Computed values

compound & case & method & remark & result \\
\hline
Ti_Hf in the TiN(001)–m-HfO$_2$(010)–TiN(001) capacitor stack with 7.5 surplus O per nm² & site in the monoclinic-phase HfO$_2$ film with 7 O bonds, 10.7 Å from the electrode's outermost plane at interface 2, 9.4×10¹³ cm⁻² & DFT-HSE06 & one site in one model; a hybrid's energy for a metal is a doubtful reference; not checked against measurements & ΔH$_f$ at the metal electrode's Fermi level, hcp Ti and hcp Hf references 1.75 eV \\
C_O point defect in a-HfO$_2$ sandwiched by Ru(0001) contacts & in the a-HfO$_2$ dielectric, 9.2 Å from the terminating plane of the electrode at interface 1, first shell of 3 Hf, density per area 10.5×10¹³ cm⁻² & DFT-r2SCAN & one site in one model; includes a wider rearrangement of the stack; a lone defect's would differ; not checked against measurements & E^f(E$_F$ = E$_F$,electrode) with atomic chemical potentials μ from graphite and molecular O$_2$ 7.01 eV \\
Al on N's site in a stack of amorphous ZrO2 between TiN(001) electrodes with 5.2 more O per nm² & 1.8 Å from the electrode's outer plane at interface 1, at a site bonded to 5 Ti, 8.6×10¹³ per cm² & DFT-HSE06 & one site in one model; the defect moves or rebonds away from this site; includes another atom's leaving its site; includes a wider rearrangement of the stack; a hybrid's energy for a metal is a doubtful reference; not checked against measurements & formation energy at the electrode's Fermi level (against fcc Al and N2 molecules) -1.27 eV \\
Ti on Hf's site in a stack of monoclinic HfO2(010) between Mo(110) electrodes & 2.6 Å from the electrode's outer plane at interface 1, at a site bonded to 1 Mo + 5 O, 9.4×10¹³ per cm² & DFT-HSE06 & one site in one model; a hybrid's energy for a metal is a doubtful reference; not checked against measurements & ΔH$_f$ at the metal electrode's Fermi level, hcp Ti and hcp Hf references 0.82 eV \\